Relaxed structures from a DFT study of rock-salt MgO with 1 Ga for Mg and 1 Li for Mg in 16 formula units; lowest arrangement found, stress-free

They can include metastable forms, forms that only their symmetry keeps from distorting, and reference structures, such as a clean host or a free molecule. Many lattices were held, and may come from another functional. Learned potentials proposed many of the starting structures, and made any amorphous part.

A crystal, started in the rock salt structure (GaLiMg14O16), relaxed in PBEsol with the lattice free:
{"group": "I4/mmm", "cell": {"a": 8.403, "c": 8.41}, "sites": [["Ga", "2a", 0, 0, 0], ["Li", "2b", 0, 0, 0.5], ["Mg", "4c", 0, 0.5, 0], ["Mg", "8h", 0.2462, 0.2462, 0.5], ["Mg", "16n", 0, 0.2492, 0.2535], ["O", "4d", 0, 0.5, 0.25], ["O", "4e", 0, 0, 0.2354], ["O", "8f", 0.25, 0.25, 0.25], ["O", "8i", 0, 0.2437, 0], ["O", "8j", 0, 0.2555, 0.5]]}

A crystal, started in the rock salt structure (GaLiMg14O16), relaxed in r2SCAN+rVV10 with the lattice free:
{"group": "I4/mmm", "cell": {"a": 8.357, "c": 8.364}, "sites": [["Ga", "2a", 0, 0, 0], ["Li", "2b", 0, 0, 0.5], ["Mg", "4c", 0, 0.5, 0], ["Mg", "8h", 0.2461, 0.2461, 0.5], ["Mg", "16n", 0, 0.2492, 0.2537], ["O", "4d", 0, 0.5, 0.25], ["O", "4e", 0, 0, 0.2358], ["O", "8f", 0.25, 0.25, 0.25], ["O", "8i", 0, 0.2439, 0], ["O", "8j", 0, 0.2555, 0.5]]}

A crystal, started in the rock salt structure (GaLiMg14O16), relaxed in LDA with the lattice free:
{"group": "I4/mmm", "cell": {"a": 8.305, "c": 8.313}, "sites": [["Ga", "2a", 0, 0, 0], ["Li", "2b", 0, 0, 0.5], ["Mg", "4c", 0, 0.5, 0], ["Mg", "8h", 0.2461, 0.2461, 0.5], ["Mg", "16n", 0, 0.2492, 0.2537], ["O", "4d", 0, 0.5, 0.25], ["O", "4e", 0, 0, 0.2359], ["O", "8f", 0.25, 0.25, 0.25], ["O", "8i", 0, 0.2439, 0], ["O", "8j", 0, 0.2552, 0.5]]}
